crystal, space group, method, remark, net moment [μB/atom]
orthorhombic BC2N, Pmm2, r2SCAN+D4, -, 0.00
K3PdF5, C2/m, r2SCAN+rVV10, -, 0.00
tetragonal Ra2RhH4, I4/mmm, PBEsol, -, 0.00
La6SnSb, Fm-3m, r2SCAN+rVV10, -, 0.00
tetragonal BiAl2Se4, P4/nnc, r2SCAN+rVV10, -, 0.00
Rh2FeAl, Fm-3m, r²SCAN, -, 1.13
CsIrPbH6, R3m, r²SCAN, -, 0.00
rhombohedral Zn3SiO5, R3m, HSE06, -, 0.00
Ba3In2MoO9, P-3m1, r²SCAN, -, 0.00
tetragonal Ti2Tc, I4/mmm, r²SCAN, -, 0.41
orthorhombic KAlH4, Ama2, r²SCAN, -, 0.00
monoclinic Ba2NdGaO5, P21, r²SCAN, 4f moments left out, 0.00
rhombohedral NaSn2Sb2, R-3m, r2SCAN+rVV10, -, 0.00
hexagonal Li2TmZn4, P63/mmc, r²SCAN, 4f moments left out, 0.00
UO2F2, R-3m, r²SCAN, -, 0.00
orthorhombic MgWO4, Cmcm, r²SCAN, -, 0.00
rhombohedral AgScSe2, R3m, r²SCAN, -, 0.00
orthorhombic Na3VO4, Pmn21, r²SCAN, -, 0.00
ScIn2Se2, R-3m, r2SCAN+rVV10, -, 0.00
orthorhombic ScBeB4, Cmmm, PBE, -, 0.00
triclinic ScSiO2(PO4), P1, r²SCAN, -, 0.00
N3Cl, Cmc21, r2SCAN+D4, -, 0.00
monoclinic Cu2Ga2Te3S, C2, r²SCAN, -, 0.00
trigonal NaSrAg2P2, P-3m1, r²SCAN, -, 0.00
BaBr2Cl, C2/m, r2SCAN+rVV10, -, 0.00
tetragonal Li2PdH4, I4/mmm, r2SCAN+rVV10, -, 0.00
cubic Ba2TiPoO6, Fm-3m, r²SCAN, -, 0.00
CaZnPCl, P63mc, HSE06, -, 0.00
hexagonal SnTaS2, P63/mmc, vdW-DF3-opt2, -, 0.00
K2NiF4-type K2MgF4, -, optB86b-vdW, -, 0.00
TaNbTe2I2, Imm2, r2SCAN+rVV10, -, 0.00
orthorhombic Cs2O2, Immm, HSE06, -, 0.00